First-principles data

Within hybrid DFT (HSE06), PtPd2Al [P4/mmm] (on the lattice of PtPd2In) is found to have a N(E) within ~0.2 eV of EF of 0.486 states/eV per atom and a Fermi-surface average of vF of 5.548 10⁵ m/s. Sc4SbTe4 [C2/m] (-1% strain applied along the [001] axis) was studied in HISS, where its calculated energy band gap equals 0.00 eV. WIr2Co [Cmcm] was studied in DFT (r2SCAN) (remark: doubtful: it includes the strain energy of another functional's geometry), where its formation enthalpy equals -0.21 eV/atom. Within DFT (r2SCAN), In3Se2S2 [C2/m] is found to have a N(E) within ~0.2 eV of EF of 0.152 states/eV per atom. PuCd3 [Pm-3m] was studied in hybrid DFT (HSE06) (remark: not the ground state; doubtful: the cells may be in different spin or electronic states, so their differences needn't come from the stated change), where its N(E) within ~0.4 eV of EF equals 0.955 states/eV per atom and its highest spin moment of any atom equals 5.639 μB. Within AM05, rock-salt BaO [Fm-3m] is found to have a volume per atom of 21.2 Å³ per atom. Within DFT-PBEsol, Be5STe4 [Imm2] is found to have a bulk modulus B of 65 GPa. Within PBEsol+DMFT, Pt7Ni4 [P-1] (biaxial ε∥ = -1%, (010) plane) is found to have a largest long-lived d-shell local moment in the paramagnetic state of 0.382 μB, a maximum equal-time d-shell moment of 1.057 μB and a quasiparticle mass renormalization of 1.598. Within DFT (r2SCAN), ScNi2 [Fd-3m] (+2% uniaxial strain along [001]) is found to have a mass per unit volume of 6.674 g/cm3, an average nearest-neighbor distance ⟨dNN⟩ of 2.545 Å, a minimum distance from Sc to its nearest neighbors of 2.827 Å, a distance from scandium to the furthest atom in its first coordination sphere of 2.972 Å and a ⟨ε⊥⟩ of -0.676 %. AuNiO2 [C2/c] (on the lattice of AgNiO2) was studied in DFT-PBEsol, where its N(E) within ~0.2 eV of EF equals 0.434 states/eV per atom, its spin polarisation near the Fermi level equals 0.87 % and its highest spin moment of any atom equals 0.574 μB. Within DFT-PBEsol, Cu9In2Ge [I4/mmm] (I4/mmm atomic arrangement with 67% mixed pairs) is found to have a formation enthalpy of 0.02 eV/atom. Within hybrid DFT (HSE06), Sr3NiO4 [R-3c] (at the lattice parameters of Ba3NiO4) is found to have a highest spin moment of any atom of 1.513 μB. Within OFR2, RuSe4 [C2/m] (under biaxial strain of +3% in the (001) plane, other dimensions fixed) is found to have a N(E) within ~0.2 eV of EF of 0.308 states/eV per atom. Ca2CN2H2 [P-3m1] (at the lattice parameters of Sr2CN2H2) was studied in AM05, where its Debye temperature from elastic constants equals 427.7 K. Within DFT-PBEsol, Mg2ZrSnN4 [P2/m] is found to have a formation enthalpy of -0.91 eV/atom. Within DFT (r2SCAN), MgZn3S2TeSe [Pm] is found to have a harmonic mean of the directional hole effective masses of 0.364 m₀.